First-principles data

We ran r2SCAN+D4 on Li4O2H2Se (space group C2/m, #12) (remark: or more) and found that its maximum eigenvalue of the hole effective-mass tensor is 50 m0.
In the lab, InTe (tetragonal, I4/mcm) shows a hole mass of 0.26 m_e. We ran r2SCAN+rVV10 on InTe (space group C2/m) and found that its maximum eigenvalue of the hole effective-mass tensor is 4.75 m0, its splitting between the top two valence bands at the VBM is 0.46 eV, its smallest splitting between the lowest and next conduction bands near the conduction band minimum is 1.09 eV, its minimum splitting between the top two valence bands near the VBM is 0.26 eV and its mean in-plane effective mass of holes mh* is 0.23 m0.
We ran a calculation of effective masses (r2SCAN on HSE06's structure, without spin-orbit coupling) on PtAc2O2 (space group I4/mmm, #139) (remark: or more) and found that its maximum eigenvalue of the hole effective-mass tensor is 50 m0.
We ran DFT (r2SCAN) on NaYS2 (space group R-3m) and found that its maximum eigenvalue of the hole effective-mass tensor is 2.11 m0, its splitting between the top two valence bands at the VBM is 0.00 eV and its valence-band complexity factor is 2.8.